[PBEsol] isolated Co adatom on Cu(110) (remark: the same calculation in r2SCAN+rVV10 missed its lab check on metal adatoms): adatom adsorption energy, E_ads = E(slab+atom) − E(slab) − E(atom) = -4.135 eV